First-principles data

BaHf0.5Ti0.5O3/SrSnO3 heterostructure on a (001) BaHf0.5Ti0.5O3 substrate / a dielectric-dependent hybrid with spin–orbit coupling / valence band lineup (first layer measured from the second layer): 0.523 eV / computed energy gap of the first layer: 4.217 eV / computed energy gap of the second layer: 4.119 eV
BiSc0.5Lu0.5O3/PbTiO3 heterostructure on a (001) PrScO3 substrate / a dielectric-dependent hybrid with spin–orbit coupling / valence band lineup (first layer measured from the second layer): -0.323 eV / computed energy gap of the first layer: 3.589 eV / computed energy gap of the second layer: 2.304 eV
KTa0.5Nb0.5O3/CaSnO3 heterostructure on a (001) KTa0.5Nb0.5O3 substrate / a dielectric-dependent hybrid with spin–orbit coupling / valence band lineup (first layer measured from the second layer): 0.729 eV / computed energy gap of the first layer: 3.288 eV / computed energy gap of the second layer: 4.816 eV
β-Al0.25In0.25Ga1.5O3/β-Ga2O3 on β-Ga2O3(001) / a dielectric-dependent hybrid with spin–orbit coupling (remark: this method failed a lab check: barrier for holes) / valence band lineup (first layer measured from the second layer): 0.007 eV
KNbO3/KTa0.5Sb0.5O3 heterostructure on a (001) SrTiO3 substrate / a dielectric-dependent hybrid with spin–orbit coupling / valence band lineup (first layer measured from the second layer): 0.560 eV / computed energy gap of the first layer: 2.983 eV / computed energy gap of the second layer: 5.484 eV
PbHfO3/La0.5Y0.5ScO3 heterostructure on a (001) PrScO3 substrate / a dielectric-dependent hybrid with spin–orbit coupling / valence band lineup (first layer measured from the second layer): 0.779 eV / computed energy gap of the first layer: 3.424 eV / computed energy gap of the second layer: 6.226 eV
Al0.875Ga0.125As/Ge0.875Sn0.125 heterostructure on a (110) Ge substrate / HSE06 with spin–orbit coupling / valence band lineup (first layer measured from the second layer): -1.434 eV / computed energy gap of the first layer: 1.959 eV / computed energy gap of the second layer: 0.266 eV
β-Al0.75In0.5Ga0.75O3/β-AlGaO3 heterostructure on a (001) β-Ga2O3 substrate / a dielectric-dependent hybrid with spin–orbit coupling (remark: this method failed a lab check: barrier for holes) / valence band lineup (first layer measured from the second layer): 0.241 eV